Computed values

Q: What does HSE06 give for neutral Sc_{Sn} in Sc₃Pt₂Sn₃ (P31m) (24-atom cell, chemical potentials of the pure elements) (remark: doubtful: it includes the strain energy of another functional's geometry)?
A: The formation energy is -0.35 eV.

Q: What does r²SCAN+SOC give for Hf₃TiIn(001) surface (Cmcm) (4.4-Å-thick slab)?
A: The calculated band gap is 0.00 eV.